In experiments on ZnS (F-43m), the thermal conductivity is 0.26 W/(cm K) (zincblende, 300 K). We ran GGA-PBEsol on cubic zinc monosulfide and found that its directionally averaged lattice thermal conductivity κ_L at 300 K is 40.55 W/(m K) and its lattice thermal conductivity (κ_xx + κ_yy + κ_zz)/3 at 300 K with one isotope per element is 47.35 W/(m K).

When KSnSb [#186] is calculated with GGA-PBEsol, the directionally averaged lattice thermal conductivity κ_L at 300 K is 1.889 W/(m K), the lattice thermal conductivity perpendicular to the c axis at 300 K is 2.228 W/(m K), the lattice thermal conductivity in the c direction at 300 K is 1.211 W/(m K) and the lattice thermal conductivity (κ_xx + κ_yy + κ_zz)/3 at 300 K with one isotope per element is 1.909 W/(m K).